{"compound": "La2Al2S", "space_group": "C2/m", "method": "DFT-HSE06", "calculated energy band gap [eV]": 0.00}
{"compound": "Sc3Au2Cu", "space_group": "P4/mmm", "method": "LAK", "remark": "doubtful: it includes the strain energy of another functional's geometry", "ΔHf [eV/atom]": -0.59}
{"compound": "GaAlB2N4", "space_group": "R3m", "system": "biaxial ε∥ = -0.5%, (0001) plane", "method": "DSH", "calculated energy band gap [eV]": 4.76}
{"compound": "Ga2Al2PSb3", "space_group": "Cm", "method": "DFT (LDA)", "average volume per atom [A^3/atom]": 25.8}